Simulation summary

Crystal; Space group; System; Method; Remark; Result
MoO3; -; sheet; DFT (PBE); -; "lattice constant a 3.679 Å; lattice constant b 3.930 Å; mean distance to the nearest neighbour 1.766 Å; height between the outermost atoms 6.383 Å"
lithium hafnium tungsten oxide (Li2HfWO6); No. 146; -; SevenNet-0 (machine-learned potential); without LO-TO splitting; highest zone-center phonon 838 cm⁻¹
strontium copper nitride (SrCu2N2); No. 10; +1.5% biaxial strain in (010), no Poisson relaxation; DFT (PBE); -; "density of states within about 0.2 eV of the Fermi level 0.713 states/eV per atom; energy relative to the unstrained cell 3.395 meV/atom; mean in-plane stress, positive in tension 2.485 GPa"
LiCaP; P-62m; -; DFT (PBEsol); -; electron effective mass 0.35 electron masses
gadolinium gallium aluminum oxide (GdGaAl2O6); No. 8; -; PBEsol+U; -; largest spin moment on one atom 6.855 μB
MgSnSeTe; No. 156; constrained to the PbMgSeTe lattice; DFT (PBE); -; hole mass (harmonic mean over directions) 0.457 m_e
lead aluminum tin oxide (PbAl2SnO6); No. 123; -; DFT (LDA); -; formation energy -2.3 eV per atom
In4P2AsSb; Pmm2; +1.5% uniaxial strain along [010]; PET-OMAD-S (machine-learned potential); -; volume 28 Å³ per atom